Calculated properties

Formula & Space group & Method & Result \\
\hline
Nb3Br7Cl & P3m1, No. 156 & r²SCAN+rVV10 & Nb 4d electron count per atom (filled states) 4.0; centre of gravity of the occupied Nb 4d states with respect to the top of the valence band -3.06 eV; Br 4p electron count per atom (filled states) 5.3; centre of gravity of the occupied Br 4p states with respect to the top of the valence band -4.07 eV; Cl 3p electron count per atom (filled states) 5.1; centre of gravity of the occupied Cl 3p states with respect to the top of the valence band -6.24 eV \\
BaAuZn3 & I4mm, No. 107 & r2SCAN & position of the reflectivity dip 420 nm; dip reflectivity R_dip 53 % \\
CuScF5 & C2/c & r2SCAN & m*_DOS (electrons) 31 mₑ; conduction band effective density of states N_c at room temperature 4.3e+21 cm^-3; energy separation to the next conduction band of the same spin 3.36 eV; effective mass of a hole (m*_h) 7.1 mₑ; effective hole mass for density of states calculations 15 mₑ; valence band effective density of states N_v at room temperature 1.5e+21 cm^-3 \\
YCuSeS & P3m1, No. 156 & r²SCAN shifted to the HSE06 gap & ordinary index n_o at 589 nm (E ⊥ c) 3.02; refractive index along the c axis at 589 nm 2.99 \\
Mg8In & I4/mmm, No. 139 & r2SCAN & C11 75.8 GPa; C12 21.7 GPa; C13 28.1 GPa; C33 68.4 GPa; C44 27.7 GPa; C66 18.2 GPa \\
Sc3NbPd12 & P4/mmm, No. 123 & r2SCAN & V/N 15.6 Å³/atom \\
CaRuRhP2 & I-4m2, No. 119 & r2SCAN & volume-normalised absorption cross-section of a small spherical particle in water over 400–700 nm 18 μm²/μm³; volume-normalised absorption cross-section of a small spherical particle in water over 700–1350 nm 5.5 μm²/μm³ \\
Eu(TeO3)Cl & Pnma, No. 62 & r2SCAN & Eu 5d electron count per atom (filled states) 1.2; centre of gravity of the occupied Eu 5d states with respect to the top of the valence band -2.61 eV; Eu 4f electron count per atom (filled states) 6.2; centre of gravity of the occupied Eu 4f states with respect to the top of the valence band -0.97 eV; Te 5s electron count per atom (filled states) 1.3; centre of gravity of the occupied Te 5s states with respect to the top of the valence band -7.80 eV \\